Within r2SCAN, Sr4BiO7 (P21) is found to have an electrons per atom (filled shells, Bi 6s) of 1.0, a band centre from the valence band top (filled shells, Bi 6s) of -7.97 eV, an electrons per atom (filled shells, Bi 6p) of 1.1, a band centre from the valence band top (filled shells, Bi 6p) of -3.25 eV, an electrons per atom (filled shells, O 2p) of 5.1 and a band centre from the valence band top (filled shells, O 2p) of -1.26 eV.
RbSrPS4 (P2_1/m, #11) was studied in r2SCAN+rVV10, where its energy of formation equals -1.39 eV/atom.
Cs3CaCe2S6 (C2/m) was studied in r2SCAN+rVV10, where its states at the Fermi level per eV per atom of its element (Ca 3d) equals 0.007, its states at the Fermi level per eV per atom of its element (Ce 5d) equals 0.004, its states at the Fermi level per eV per atom of its element (Ce 4f) equals 5.36 and its states at the Fermi level per eV per atom of its element (S 3p) equals 0.003.
Within r2SCAN, Ni3Ga2 (R-3m) is found to have a unscreened plasma energy of free electrons of 5.01 eV, a least unscreened plasma energy over polarisations of 4.03 eV, a lowest plasmon of 15.87 eV, a plasmonic quality −ε1/ε2 at 633 nm of 0.35, a sunlight absorbed by an opaque piece of 42 % and a daylight through a 10 nm film of 41 %.
Sc2Te5O13 (P-1, #2) was studied in r2SCAN+rVV10, where its gap slope with pressure equals -48.1 meV/GPa, its calculated gap slope with log volume equals 2.55 eV, its calculated least direct gap slope with log volume equals 2.45 eV and its hydrostatic bulk modulus equals 53.0 GPa.
Within r2SCAN+U, BaLa4Co5O15 (P-1, #2) is found to have an electron density of states mass of 2.5 m_e, an effective density of conduction states at 300 K of 9.7e+19 per cm³, a distance to the next conduction band of its spin of 0.08 eV, a distance to the conduction bottom of the other spin of 0.71 eV, a hole mass of 0.91 m_e and a hole density of states mass of 0.82 m_e.
Within r2SCAN+U+rVV10, MnSnF4 (C2, #5) is found to have a calculated least direct gap of 3.72 eV and a calculated band gap with spin-orbit coupling of 3.67 eV.
ZrNi2Si2 (P4/nmm, #129) was studied in r2SCAN, where its interband ε2 (0.5 eV) equals 43, its interband ε2 (0.75 eV) equals 37, its interband ε2 (1 eV) equals 23, its interband ε2 (1.25 eV) equals 21, its interband ε2 (1.5 eV) equals 16 and its interband ε2 (2 eV) equals 20.
BaSrMgAg (Amm2) was studied in r2SCAN, where its magnetisation equals 0.011 T and its spin polarisation at Fermi level equals -12 %.
Within r2SCAN+U, RaMn2O(PO4)2 (C2, #5) is found to have a hole mass (along a) of 10 m_e and a hole mass (along b) of 27 m_e.
Au8Zn2Sn (C2/m, #12) was studied in r2SCAN, where its plasma frequency equals 6.21 eV, its rms Fermi velocity equals 9.38 ×10⁵ m/s, its resistivity times mean free path equals 12.5 ×10⁻¹⁶ Ω m², its lowest plasma frequency equals 5.91 eV, its highest plasma frequency equals 6.68 eV and its resistivity times mean free path along best axis equals 11.3 ×10⁻¹⁶ Ω m².
Within r2SCAN shifted to the HSE06 gap, FrS2AtO8 (C2/m, #12) is found to have a refractive index at 589 nm (nearly perpendicular to the bc plane) of 1.56, a refractive index at 589 nm (along b) of 1.81 and a refractive index at 589 nm (at 6° from c) of 1.83.
Within r2SCAN, Ce2TiWN6 (P21/c) is found to have a mean Bader charge (Ce) of 2.11 e, a mean Bader charge (Ti) of 2.10 e, a mean Bader charge (W) of 2.62 e and a mean Bader charge (N) of -1.49 e.
Within r2SCAN, Nb12In3Sb (Pmmm) is found to have a mean Bader charge (Nb) of 0.29 e, a mean Bader charge (In) of -0.79 e and a mean Bader charge (Sb) of -1.16 e.
SrPt2AlSn (P4/nmm, #129) was studied in r2SCAN, where its plasma frequency equals 4.79 eV, its rms Fermi velocity equals 5.74 ×10⁵ m/s, its resistivity times mean free path equals 12.8 ×10⁻¹⁶ Ω m², its lowest plasma frequency equals 3.34 eV, its highest plasma frequency equals 5.37 eV and its resistivity times mean free path along best axis equals 10.1 ×10⁻¹⁶ Ω m².
Within r2SCAN, TbMnSi (Pnma, #62) (remark: 4f moments left out) is found to have a log moment slope with log volume of 0.67 and a hydrostatic bulk modulus of 82.9 GPa.